First-principles data

[r²SCAN] C (Fd-3m), As on C's site next to a vacancy of C, net spin 1 μB at charge 0 and 0 μB at charge -1 (remark: such values missed their lab check): Franck–Condon energy EFC in final charge state 0, from the ground-state geometry of initial charge state -1 = 0.04 eV, Huang–Rhys factor S for relaxation in charge state 0 from the geometry of charge state -1 = 0.41, effective phonon energy at charge 0, 0/-1 configuration coordinate = 101 meV, Franck–Condon energy EFC in final charge state -1, from the ground-state geometry of initial charge state 0 = 0.05 eV, Huang–Rhys factor S for relaxation in charge state -1 from the geometry of charge state 0 = 0.46, effective phonon energy at charge -1, 0/-1 configuration coordinate = 111 meV
[DD-r2SCAN] monoclinic HfO2, defect pair of a substitutional Sc impurity at the Hf site and interstitial Cu, total spin moment of 0 μB in the +2 charge state and 1 μB in the +1 charge state (remark: such values missed their lab check): Franck–Condon energy EFC in final charge state +2, from the ground-state geometry of initial charge state +1 = 1.06 eV, Huang–Rhys factor S for relaxation in charge state +2 from the geometry of charge state +1 = 21, effective phonon energy at charge +2, +2/+1 configuration coordinate = 44 meV, Franck–Condon energy EFC in final charge state +1, from the ground-state geometry of initial charge state +2 = 1.17 eV, Huang–Rhys factor S for relaxation in charge state +1 from the geometry of charge state +2 = 24, effective phonon energy at charge +1, +2/+1 configuration coordinate = 43 meV
[r²SCAN] beta-Si3N4 (P63/m), B on Si's site next to C on Si's site, net spin 2 μB at charge +1 and 1 μB at charge 0, in a metastable form at charge +1 (remark: one charge would lose its carrier to a band; from an extrapolated curve; such values missed their lab check): Franck–Condon energy EFC in final charge state +1, from the ground-state geometry of initial charge state 0 = 0.59 eV, Huang–Rhys factor S for relaxation in charge state +1 from the geometry of charge state 0 = 10
[HISS] α-Al2O3, defect pair of a substitutional Zn impurity at the Al site and interstitial H, total spin moment of 2 μB in the +2 charge state and 1 μB in the +1 charge state (remark: it has rearranged away from the named sites; such values missed their lab check): Franck–Condon energy EFC in final charge state +1, from the ground-state geometry of initial charge state +2 = 1.66 eV
[HISS] anatase TiO2 (I41/amd), N on O's site, net spin 1 μB at charge +2 and 0 μB at charge +1, in a metastable form at charge +2 (remark: one charge is never the lowest (negative U); such values missed their lab check): Franck–Condon energy EFC in final charge state +2, from the ground-state geometry of initial charge state +1 = 1.47 eV, Huang–Rhys factor S for relaxation in charge state +2 from the geometry of charge state +1 = 38, effective phonon energy at charge +2, +2/+1 configuration coordinate = 35 meV, Franck–Condon energy EFC in final charge state +1, from the ground-state geometry of initial charge state +2 = 1.39 eV, Huang–Rhys factor S for relaxation in charge state +1 from the geometry of charge state +2 = 35, effective phonon energy at charge +1, +2/+1 configuration coordinate = 35 meV